| Formula | Space group | System | Theory | Calculated energy band gap [eV] |
|---|---|---|---|---|
| Sn3TeSe3 | P2_1/m | - | HSE06 | 0.00 |
| Ni5PdPt4 | P4/mmm | - | r2SCAN | 0.00 |
| (101) CoIrGe4 surface | P4/mmm | 13.3 Å film | r²SCAN+rVV10 | 0.00 |
| GaAlMgS2Se2 | P1 | - | PBEsol | 2.42 |
| AgZnGa | - | (11-20) film, about 9 Å thick, with Au for the outermost Ag | PBEsol | 0.00 |
| (110) Pd2Pt3Ba8 surface | C2/m | 15.3 Å film | PBEsol | 0.00 |
| VCrGe2O8 | Imm2 | - | r2SCAN | 0.00 |
| (10-11) Cu2Hf surface | P6/mmm | 6.7 Å film | r²SCAN+SOC | 0.00 |